First-principles data

MgTi₂C (magnesium titanium carbide) in No. 160 was studied in DFT-PBEsol, where its electronic DOS in a window of about ±0.2 eV centered on the Fermi energy equals 0.693 states/eV per atom, its avg. Fermi velocity vF equals 2.698 10⁵ m/s, its polycrystalline shear modulus in the Voigt-Reuss-Hill approximation equals 35.61 GPa, its E_VRH equals 95.64 GPa, its elastic tensor component C11 equals 229.5 GPa and its elastic tensor component C12 equals 77.70 GPa.